Calculated properties

We ran optPBE-vdW on rhombohedral ordered InAs0.75Sb0.25 [R3m] (remark: without LO-TO splitting) and found that its highest phonon wavenumber at q = 0 (without LO–TO splitting) is 200 cm-1.

We ran r2SCAN on orthorhombic IrTi [Cmmm] ((001) biaxial strain, ε = -0.75%) (remark: without LO-TO splitting) and found that its highest phonon wavenumber at q = 0 (without LO–TO splitting) is 314 cm-1.

When YInS2 [R-3m] is calculated with WC (remark: without LO-TO splitting), the highest phonon wavenumber at q = 0 (without LO–TO splitting) is 265 cm-1.

We ran PBEsol on CsSiS3 [P-1] (+1.5% uniaxial strain along [100]) (remark: without LO-TO splitting) and found that its highest phonon wavenumber at q = 0 (without LO–TO splitting) is 546 cm-1.

When Ti3S5Se [P3m1] is calculated with r2SCAN+D3(BJ) (remark: without LO-TO splitting), the highest phonon wavenumber at q = 0 (without LO–TO splitting) is 396 cm-1.

We ran PBEsol on NiAs-type magnesium telluride [P63/mmc] ((11-20) biaxial strain, ε = -3%) (remark: without LO-TO splitting) and found that its highest phonon wavenumber at q = 0 (without LO–TO splitting) is 323 cm-1.

We ran r2SCAN on monoclinic As2AuGe [C2/m] (at 10 GPa) (remark: without LO-TO splitting) and found that its highest phonon wavenumber at q = 0 (without LO–TO splitting) is 243 cm-1.

When tetragonal MgRhZr2 [P4mm] (at 6 GPa) is calculated with r2SCAN (remark: without LO-TO splitting), the highest phonon wavenumber at q = 0 (without LO–TO splitting) is 311 cm-1.

We ran PET-OMat-S (machine-learned potential) on orthorhombic Ir2La2Ni [Immm] (remark: without LO-TO splitting) and found that its highest phonon wavenumber at q = 0 (without LO–TO splitting) is 225 cm-1.

When tetragonal AgAsSc2Se2 [I-4m2] is calculated with PET-OMat-S (machine-learned potential) (remark: without LO-TO splitting), the highest phonon wavenumber at q = 0 (without LO–TO splitting) is 265 cm-1.

We ran PBEsol on Cu2GeS3 [Imm2] (-0.75% uniaxial strain along [010]) (remark: without LO-TO splitting) and found that its highest phonon wavenumber at q = 0 (without LO–TO splitting) is 390 cm-1.

We ran r2SCAN on tetragonal As4SnTl2Zn [I-42m] (using the ZnTl2SnP4 cell parameters) (remark: without LO-TO splitting) and found that its highest phonon wavenumber at q = 0 (without LO–TO splitting) is 263 cm-1.

We ran PBEsol+D3 on tetragonal AsBrCd2 [I-42d] (remark: without LO-TO splitting) and found that its highest phonon wavenumber at q = 0 (without LO–TO splitting) is 274 cm-1.

When trigonal AlN3P3Sb5 [P3m1] (using the In5AlN3P3 cell parameters) is calculated with PBEsol (remark: without LO-TO splitting), the highest phonon wavenumber at q = 0 (without LO–TO splitting) is 660 cm-1.

We ran PBEsol on rhombohedral B2Ba2O6Sr [R-3m] (remark: without LO-TO splitting) and found that its highest phonon wavenumber at q = 0 (without LO–TO splitting) is 1214 cm-1.

We ran HSE06 on CaZn2Al2 [P4/mmm] (remark: without LO-TO splitting) and found that its highest phonon wavenumber at q = 0 (without LO–TO splitting) is 300 cm-1.